crystal & space group & theory & remark & barrier to splitting gaseous N2 in r2SCAN [eV] \\
\hline
(111) orthorhombic LaOs2B2 surface & Fddd & r2SCAN & on (111), with the saddle 0.16 eV below the gas & 0.00 \\